Relaxed structures from a DFT study of S on Sb's site at the Sb core of the 90° Shockley partial in GaSb (F-43m)

They can include metastable forms and reference structures, such as a clean host or a free molecule. Learned potentials proposed many of the starting structures, and made any amorphous part.

The defect in the dipole's cell (Ga288SSb287, charge -2, net moment 1 μB), relaxed in r2SCAN:
576
Lattice="21.2393 -21.3152 0.0118 23.7565 21.3152 -0.032 0 0 17.3492" pbc="T T T"
Sb 22.116 -18.215 0.014
Ga 24.589 -17.309 0.013
Sb 24.483 -14.653 0.008
Ga 19.442 -13.793 0.01
Ga 26.948 -13.712 0.002
Sb 11.872 -11.135 0.016
Sb 19.425 -11.123 0.008
Sb 26.92 -11.071 -0.001
Ga 21.936 -10.225 0.006
Sb 21.978 -7.563 0.008
Sb 29.433 -7.553 -0.007
Ga 16.979 -6.664 0
Ga 24.486 -6.661 0.003
Ga 31.923 -6.689 0.008
Ga 9.309 -6.629 0.015
Sb 31.987 -4.053 0.019
Sb 39.237 -4.071 -0.002
Sb 9.221 -3.961 0.019
Sb 17.105 -4 -0.004
Sb 24.608 -4.002 0.007
Ga 4.164 -3.103 0.017
Ga 19.656 -3.12 0.003
Ga 27.117 -3.093 -0.002
Sb 20.004 -0.47 0.004
Sb 27.409 -0.442 -0.003
Ga 1.263 0.446 0.044
Ga 22.519 0.448 -0.009
Sb 22.84 3.097 0.001
Sb 30.377 3.093 0.005
Sb 15.509 3.236 0
Ga 32.976 3.919 0.044
Ga 25.365 4.003 0.004
Ga 17.989 4.054 0.002
Sb 33.053 6.606 0.02
Sb 18.061 6.687 0
Sb 25.492 6.661 0
Ga 28.013 7.549 0.005
Ga 35.599 7.473 -0.008
Ga 20.546 7.564 -0.005
Sb 20.575 10.211 -0.005
Sb 28.059 10.212 -0.003
Ga 15.611 11.072 0.006
Ga 23.065 11.1 -0.01
Ga 30.577 11.097 0.006
Sb 15.589 13.709 0.033
Sb 23.036 13.752 -0.012
Sb 30.558 13.767 -0.008
Ga 25.525 14.652 -0.014
Sb 25.43 17.308 -0.018
Ga 20.444 18.164 -0.015
Ga 34.462 -3.189 0.104
Sb 3.799 -0.446 0.104
Ga 8.607 0.433 0.078
Sb 34.89 -0.607 0.306
Ga 14.945 0.675 0.345
Ga 12.657 0.667 1.344
Sb 13.232 -3.871 2.003
Sb 37.526 -0.595 1.978
Sb 11.87 3.16 2.024
Sb 30.629 -11.083 2.141
Ga 13.176 -6.564 2.093
Ga 15.86 -3.055 2.145
Sb 31.036 -0.477 2.129
Ga 42.516 0.45 2.136
Ga 36.905 3.749 2.13
Ga 7.027 4.061 2.123
Ga 14.28 4.155 2.132
Sb 36.872 6.491 2.136
Ga 9.413 7.606 2.095
Ga 24.143 18.192 2.147
Sb 23.788 20.848 2.149
Sb 18.355 -18.218 2.164
Ga 20.847 -17.311 2.175
Sb 20.735 -14.657 2.174
Sb 28.187 -14.614 2.153
Ga 15.63 -13.838 2.174
Ga 23.229 -13.764 2.172
Sb 15.641 -11.142 2.167
Sb 23.194 -11.108 2.171
Ga 33.13 -10.264 2.155
Ga 10.621 -10.183 2.188
Ga 18.163 -10.231 2.18
Ga 25.685 -10.202 2.171
Sb 18.208 -7.554 2.187
Sb 25.716 -7.551 2.17
Sb 33.124 -7.641 2.157
Sb 10.638 -7.481 2.178
Ga 35.595 -6.765 2.234
Ga 20.736 -6.671 2.18
Ga 28.212 -6.664 2.16
Sb 5.469 -3.967 2.195
Sb 20.862 -4.007 2.19
Sb 28.308 -4.011 2.163
Ga 38.014 -3.179 2.163
Ga 23.39 -3.101 2.177
Ga 30.801 -3.132 2.174
Ga 7.976 -3.022 2.232
Sb 16.407 -0.437 2.246
Sb 23.674 -0.447 2.19
Ga 18.9 0.437 2.207
Ga 26.202 0.466 2.164
Sb 34.242 2.961 2.219
Sb 4.593 3.102 2.172
Sb 19.139 3.094 2.172
Sb 26.597 3.109 2.178
Ga 21.634 3.994 2.174
Ga 29.161 3.986 2.191
Sb 21.757 6.651 2.165
Sb 29.27 6.656 2.178
Sb 14.345 6.767 2.163
Ga 31.819 7.51 2.203
Ga 16.841 7.569 2.166
Ga 24.256 7.555 2.169
Sb 16.853 10.202 2.169
Sb 24.305 10.214 2.164
Sb 31.858 10.202 2.176
Ga 19.33 11.095 2.16
Ga 26.809 11.115 2.164
Sb 19.297 13.741 2.154
Sb 26.795 13.777 2.159
Ga 21.775 14.628 2.155
Ga 29.302 14.684 2.164
Sb 21.684 17.275 2.153
Sb 35.578 -4.142 2.283
Ga 5.101 0.46 2.256
Sb 7.69 -0.356 2.418
Ga 33.559 0.349 2.374
Sb 12.667 -0.382 3.874
Ga 38.793 0.411 4.141
Ga 12.086 -2.981 4.227
Ga 10.665 4.117 4.223
Sb 10.651 6.746 4.25
Sb 22.111 -18.21 4.347
Sb 16.963 -14.671 4.339
Sb 24.472 -14.658 4.343
Ga 19.47 -13.774 4.343
Ga 26.95 -13.763 4.336
Sb 11.881 -11.141 4.344
Sb 19.443 -11.112 4.342
Sb 26.905 -11.117 4.336
Ga 14.389 -10.184 4.326
Ga 21.951 -10.222 4.341
Ga 29.388 -10.24 4.318
Sb 21.991 -7.563 4.342
Sb 29.387 -7.609 4.329
Sb 14.411 -7.485 4.302
Ga 31.887 -6.824 4.324
Ga 24.494 -6.658 4.339
Sb 31.893 -4.211 4.318
Sb 39.23 -4.061 4.332
Sb 24.615 -4.003 4.34
Ga 27.122 -3.104 4.333
Sb 27.382 -0.451 4.336
Sb 41.336 -0.476 4.291
Ga 29.885 0.427 4.294
Ga 1.25 0.454 4.328
Sb 38.319 3.047 4.305
Sb 15.425 3.102 4.278
Sb 22.846 3.101 4.347
Sb 8.199 3.232 4.328
Ga 17.913 3.979 4.332
Ga 25.37 4.009 4.344
Ga 40.822 3.982 4.303
Sb 18.029 6.633 4.33
Sb 25.502 6.672 4.337
Ga 20.517 7.531 4.33
Ga 35.626 7.463 4.314
Ga 13.124 7.612 4.333
Ga 28.024 7.572 4.337
Sb 13.119 10.234 4.335
Sb 20.558 10.183 4.323
Sb 28.083 10.243 4.331
Ga 15.621 11.05 4.345
Ga 23.046 11.087 4.33
Ga 30.608 11.15 4.333
Sb 23.021 13.741 4.324
Sb 30.624 13.837 4.326
Ga 18.061 14.612 4.329
Ga 25.508 14.642 4.322
Sb 25.405 17.297 4.318
Ga 20.433 18.188 4.311
Ga 24.588 -17.308 4.35
Ga 16.957 -6.623 4.355
Ga 9.396 -6.51 4.357
Sb 17.046 -3.948 4.368
Sb 9.423 -3.796 4.361
Ga 4.129 -3.112 4.35
Ga 19.62 -3.096 4.357
Sb 3.764 -0.454 4.351
Sb 19.964 -0.447 4.441
Ga 15.151 0.427 4.395
Ga 22.504 0.45 4.394
Sb 30.419 3.055 4.358
Ga 33.056 3.861 4.415
Sb 33.082 6.567 4.38
Sb 15.607 13.675 4.363
Ga 34.321 -3.285 4.46
Ga 8.795 0.667 4.694
Sb 33.85 -0.688 4.893
Ga 11.076 0.656 5.698
Sb 31.238 -0.641 6.288
Sb 37.743 -0.491 6.379
Sb 11.812 3.149 6.372
Ga 9.421 7.586 6.44
Sb 18.352 -18.216 6.517
Ga 20.845 -17.316 6.521
Sb 20.734 -14.658 6.519
Sb 28.181 -14.607 6.523
Ga 15.695 -13.767 6.508
Ga 23.229 -13.769 6.517
Sb 15.672 -11.093 6.494
Sb 23.19 -11.111 6.514
Sb 30.631 -11.092 6.485
Ga 10.629 -10.197 6.518
Ga 18.192 -10.21 6.51
Ga 25.68 -10.212 6.504
Ga 33.118 -10.233 6.515
Sb 25.708 -7.562 6.509
Sb 33.116 -7.609 6.521
Sb 10.64 -7.493 6.521
Sb 18.232 -7.546 6.506
Ga 35.61 -6.791 6.542
Ga 20.757 -6.665 6.511
Ga 28.204 -6.69 6.502
Ga 13.173 -6.569 6.494
Sb 5.44 -3.998 6.509
Sb 20.885 -4.007 6.51
Sb 28.282 -4.046 6.507
Sb 13.221 -3.874 6.483
Ga 30.778 -3.236 6.476
Ga 37.979 -3.155 6.478
Ga 23.414 -3.103 6.514
Ga 7.934 -3.049 6.508
Sb 23.752 -0.455 6.533
Ga 26.266 0.469 6.527
Ga 42.555 0.453 6.456
Sb 4.582 3.115 6.513
Sb 19.108 3.088 6.511
Sb 26.609 3.116 6.51
Ga 14.296 4.014 6.464
Ga 21.616 3.987 6.507
Ga 29.165 3.999 6.497
Ga 37.032 3.954 6.504
Ga 7.029 4.072 6.523
Sb 21.744 6.649 6.503
Sb 36.944 6.626 6.493
Sb 14.322 6.664 6.484
Sb 29.274 6.666 6.503
Ga 16.813 7.524 6.498
Ga 24.247 7.546 6.501
Ga 31.817 7.536 6.515
Sb 16.845 10.162 6.506
Sb 24.297 10.205 6.497
Sb 31.857 10.219 6.501
Ga 19.326 11.061 6.492
Ga 26.801 11.103 6.496
Sb 19.307 13.705 6.481
Sb 26.779 13.763 6.491
Ga 21.774 14.634 6.49
Ga 29.284 14.66 6.486
Sb 21.682 17.288 6.481
Ga 24.148 18.202 6.488
Sb 23.849 20.865 6.49
Sb 35.583 -4.168 6.579
Ga 15.812 -3.014 6.561
Sb 7.34 -0.433 6.614
Ga 18.661 0.445 6.599
Ga 4.857 0.453 6.562
Sb 34.509 3.031 6.584
Sb 16.06 -0.351 6.748
Ga 35.281 0.449 6.794
Sb 11.075 -0.413 8.204
Sb 14.448 -7.533 8.642
Sb 39.23 -4.102 8.617
Ga 11.718 -3.009 8.552
Sb 41.398 -0.481 8.634
Sb 27.575 -0.45 8.626
Ga 30.177 0.444 8.599
Ga 38.9 0.403 8.572
Sb 30.468 3.095 8.636
Ga 10.678 4.097 8.561
Sb 10.641 6.725 8.61
Ga 13.123 7.577 8.649
Ga 18.066 14.577 8.64
Ga 20.424 18.173 8.645
Sb 22.106 -18.212 8.698
Ga 24.582 -17.309 8.694
Sb 16.962 -14.661 8.688
Sb 24.481 -14.652 8.688
Ga 19.47 -13.765 8.69
Ga 26.947 -13.712 8.68
Sb 11.885 -11.128 8.696
Sb 19.442 -11.1 8.687
Sb 26.92 -11.07 8.677
Ga 14.404 -10.215 8.671
Ga 21.952 -10.211 8.685
Ga 29.412 -10.192 8.655
Sb 21.993 -7.55 8.687
Sb 29.438 -7.548 8.672
Ga 16.986 -6.658 8.679
Ga 24.503 -6.652 8.684
Ga 31.932 -6.68 8.689
Ga 9.311 -6.63 8.688
Sb 9.222 -3.962 8.693
Sb 17.11 -3.994 8.675
Sb 24.631 -3.991 8.687
Sb 31.991 -4.035 8.686
Ga 4.163 -3.1 8.694
Ga 19.662 -3.114 8.684
Ga 27.149 -3.089 8.681
Sb 20.014 -0.466 8.686
Ga 1.254 0.449 8.734
Ga 22.534 0.448 8.682
Sb 38.331 3.031 8.676
Sb 8.262 3.113 8.66
Sb 22.841 3.1 8.675
Sb 15.505 3.236 8.676
Ga 33.075 3.909 8.698
Ga 25.366 4.004 8.672
Ga 40.824 3.99 8.67
Ga 17.983 4.058 8.678
Sb 33.089 6.601 8.669
Sb 18.056 6.691 8.675
Sb 25.491 6.663 8.671
Ga 28.013 7.549 8.669
Ga 35.631 7.481 8.673
Ga 20.541 7.569 8.672
Sb 13.119 10.206 8.66
Sb 20.571 10.215 8.671
Sb 28.059 10.213 8.666
Ga 15.617 11.036 8.674
Ga 23.06 11.105 8.665
Ga 30.577 11.103 8.669
Sb 15.603 13.661 8.691
Sb 23.032 13.756 8.659
Sb 30.558 13.771 8.661
Ga 25.521 14.656 8.662
Sb 25.428 17.312 8.656
Ga 34.504 -3.258 8.8
Sb 3.793 -0.445 8.789
Ga 8.603 0.433 8.753
Ga 14.939 0.676 9.022
Sb 35.007 -0.673 9.199
Ga 12.652 0.666 10.021
Sb 37.639 -0.677 10.649
Sb 13.232 -3.87 10.679
Sb 11.868 3.159 10.7
Sb 28.187 -14.611 10.831
Sb 15.645 -11.138 10.85
Sb 30.626 -11.078 10.823
Ga 33.12 -10.247 10.84
Ga 13.177 -6.562 10.771
Ga 28.231 -6.647 10.844
Sb 28.344 -3.994 10.849
Ga 38.021 -3.288 10.799
Ga 15.859 -3.054 10.82
Sb 23.752 -0.446 10.849
Ga 42.498 0.448 10.832
Ga 26.321 0.452 10.814
Sb 4.595 3.103 10.848
Sb 19.137 3.099 10.847
Sb 26.621 3.106 10.828
Ga 21.633 3.999 10.846
Ga 29.184 3.972 10.824
Ga 7.027 4.064 10.799
Ga 14.277 4.155 10.809
Sb 36.879 6.499 10.842
Sb 29.281 6.648 10.826
Sb 21.755 6.656 10.839
Sb 14.345 6.766 10.842
Ga 31.822 7.523 10.84
Ga 9.412 7.609 10.774
Ga 16.841 7.568 10.846
Ga 24.256 7.557 10.839
Sb 24.304 10.215 10.835
Sb 31.859 10.211 10.832
Ga 19.328 11.096 10.84
Ga 26.809 11.114 10.834
Sb 19.294 13.742 10.835
Sb 26.794 13.776 10.832
Ga 21.773 14.627 10.827
Ga 29.302 14.682 10.837
Sb 21.68 17.275 10.81
Ga 24.139 18.193 10.82
Sb 23.776 20.849 10.845
Sb 18.354 -18.219 10.871
Ga 20.849 -17.31 10.87
Sb 20.736 -14.656 10.858
Ga 15.635 -13.834 10.86
Ga 23.231 -13.76 10.855
Sb 23.201 -11.103 10.851
Ga 10.624 -10.181 10.863
Ga 18.167 -10.228 10.859
Ga 25.693 -10.193 10.852
Sb 18.214 -7.551 10.866
Sb 33.116 -7.62 10.854
Sb 10.639 -7.479 10.853
Sb 25.733 -7.541 10.851
Ga 35.615 -6.844 10.892
Ga 20.743 -6.666 10.858
Sb 5.469 -3.969 10.87
Sb 20.877 -4.001 10.866
Ga 23.41 -3.095 10.855
Ga 30.848 -3.119 10.87
Ga 7.976 -3.023 10.907
Sb 31.179 -0.474 10.856
Sb 16.406 -0.436 10.919
Ga 18.896 0.442 10.88
Ga 5.104 0.461 10.934
Sb 34.239 3.001 10.915
Ga 36.894 3.759 10.857
Sb 16.853 10.199 10.852
Sb 35.6 -4.241 10.964
Sb 7.692 -0.357 11.095
Ga 33.66 0.391 11.193
Sb 12.667 -0.383 12.549
Ga 12.085 -2.981 12.902
Ga 10.667 4.12 12.899
Sb 10.653 6.749 12.925
Sb 22.127 -18.208 13.028
Ga 24.601 -17.298 13.029
Sb 16.923 -14.73 13.024
Sb 24.484 -14.646 13.021
Ga 19.439 -13.807 13.025
Ga 26.963 -13.74 13.015
Sb 11.877 -11.135 13.025
Sb 19.429 -11.136 13.02
Sb 26.929 -11.088 13.014
Ga 14.385 -10.186 13.006
Ga 21.941 -10.232 13.018
Ga 29.412 -10.188 12.999
Sb 21.992 -7.569 13.018
Sb 14.411 -7.487 12.979
Sb 29.44 -7.545 13.013
Ga 24.499 -6.654 13.016
Ga 31.934 -6.682 13.021
Ga 16.955 -6.624 13.03
Ga 9.394 -6.51 13.031
Sb 39.247 -4.054 13.009
Sb 24.636 -3.997 13.016
Sb 32.01 -4.044 13.036
Sb 17.047 -3.948 13.041
Sb 9.422 -3.797 13.035
Ga 4.128 -3.116 13.025
Ga 19.621 -3.095 13.027
Ga 27.15 -3.09 13.02
Sb 3.769 -0.457 13.028
Sb 41.288 -0.51 12.976
Sb 27.471 -0.442 13.019
Ga 22.525 0.448 13.037
Ga 1.257 0.454 13.01
Ga 30.002 0.458 13.031
Sb 15.427 3.101 12.952
Sb 22.855 3.1 13.009
Sb 30.4 3.1 13.022
Sb 8.203 3.233 13.002
Ga 40.753 3.906 13.007
Ga 17.914 3.983 13.009
Ga 25.382 4.002 13.001
Sb 18.03 6.637 13.011
Sb 33.057 6.629 13.033
Sb 25.507 6.667 13
Ga 20.519 7.534 13.007
Ga 35.61 7.473 13.001
Ga 13.125 7.619 13.009
Ga 28.031 7.561 12.996
Sb 13.122 10.242 13.01
Sb 20.558 10.186 13.002
Sb 28.085 10.234 12.997
Ga 15.625 11.051 13.032
Ga 23.048 11.086 13.004
Ga 30.609 11.143 13.001
Sb 23.021 13.74 12.997
Sb 30.624 13.831 12.997
Ga 18.058 14.612 13.015
Ga 25.509 14.638 12.996
Sb 25.402 17.293 12.99
Ga 20.457 18.168 12.984
Ga 34.465 -3.106 13.08
Sb 19.978 -0.446 13.1
Ga 38.664 0.241 13.062
Ga 15.15 0.427 13.068
Sb 38.227 2.916 13.055
Ga 32.989 3.954 13.071
Sb 15.609 13.675 13.058
Sb 35.061 -0.552 13.177
Ga 8.8 0.668 13.368
Ga 11.079 0.658 14.373
Sb 11.816 3.15 15.046
Ga 42.536 0.426 15.132
Ga 14.3 4.014 15.137
Ga 9.432 7.605 15.113
Sb 18.355 -18.242 15.19
Ga 20.846 -17.322 15.193
Sb 20.729 -14.666 15.193
Sb 28.192 -14.596 15.196
Ga 15.627 -13.839 15.185
Ga 23.227 -13.766 15.191
Sb 15.641 -11.144 15.168
Sb 23.195 -11.108 15.188
Sb 30.648 -11.069 15.158
Ga 10.621 -10.19 15.194
Ga 18.163 -10.243 15.183
Ga 25.687 -10.195 15.178
Ga 33.134 -10.191 15.184
Sb 18.218 -7.57 15.179
Sb 33.15 -7.559 15.192
Sb 10.637 -7.489 15.196
Sb 25.726 -7.542 15.184
Ga 20.744 -6.679 15.182
Ga 35.641 -6.698 15.223
Ga 13.171 -6.568 15.168
Ga 28.224 -6.643 15.179
Sb 35.63 -4.062 15.249
Sb 5.441 -4.004 15.182
Sb 20.877 -4.017 15.178
Sb 28.339 -3.992 15.191
Sb 13.22 -3.874 15.157
Ga 7.934 -3.052 15.181
Ga 23.406 -3.109 15.179
Ga 30.842 -3.102 15.197
Ga 38.072 -3.089 15.182
Ga 15.812 -3.014 15.233
S 37.95 -0.713 15.167
Sb 23.738 -0.459 15.187
Sb 31.219 -0.469 15.198
Ga 4.868 0.456 15.233
Ga 26.246 0.469 15.17
Sb 34.224 2.975 15.237
Sb 4.596 3.119 15.187
Sb 19.114 3.086 15.182
Sb 26.596 3.116 15.181
Ga 36.837 3.805 15.189
Ga 21.626 3.983 15.174
Ga 29.144 4.009 15.183
Ga 7.041 4.081 15.197
Sb 36.862 6.524 15.172
Sb 21.75 6.645 15.174
Sb 14.326 6.664 15.156
Sb 29.263 6.673 15.179
Ga 16.815 7.531 15.18
Ga 24.256 7.54 15.171
Ga 31.803 7.545 15.199
Sb 16.844 10.171 15.195
Sb 24.301 10.2 15.169
Sb 31.85 10.225 15.181
Ga 19.326 11.067 15.172
Ga 26.806 11.094 15.168
Sb 19.304 13.713 15.168
Sb 26.782 13.755 15.163
Ga 21.777 14.625 15.168
Ga 29.286 14.652 15.161
Sb 21.686 17.275 15.163
Ga 24.149 18.195 15.163
Sb 23.841 20.857 15.157
Sb 7.347 -0.434 15.286
Ga 33.82 0.3 15.329
Ga 18.668 0.444 15.261
Sb 16.065 -0.352 15.417
Sb 11.078 -0.412 16.878
Ga 11.718 -3.008 17.226
Ga 38.827 0.238 17.186
Ga 10.682 4.1 17.234
Ga 14.393 -10.226 17.339
Ga 29.41 -10.194 17.325
Sb 14.443 -7.542 17.313
Sb 41.381 -0.502 17.3
Ga 29.93 0.457 17.29
Sb 38.272 2.906 17.275
Sb 8.266 3.114 17.334
Ga 40.765 3.931 17.314
Sb 10.645 6.729 17.28
Ga 13.129 7.579 17.317
Sb 13.125 10.209 17.321
Ga 18.058 14.601 17.324
Sb 16.93 -14.709 17.353
